{"compound": "Lu₃O₄I", "space_group": "P4/mmm, no. 123", "method": "r²SCAN", "B0 [GPa]": 69}
{"compound": "IrPd₄RuSi₃", "space_group": "Amm2, no. 38", "method": "HSE06", "mean atomic volume [Å³ per atom]": 14.0}
{"compound": "SnGe₂SeTe₂", "space_group": "Cm, no. 8", "system": "+1.5% uniaxial strain along [010], other dimensions held", "method": "r²SCAN", "remark": "doubtful", "longest Ge–X distance (X = first-shell neighbor) [Å]": 3.555}
{"compound": "Ta₅C₆", "space_group": "Cmmm, no. 65", "method": "GGA-PBEsol", "remark": "doubtful: the cells may differ in a second way, such as a distortion that only some of them made, so their differences needn't come from the stated change", "mean atomic volume [Å³ per atom]": 11.6}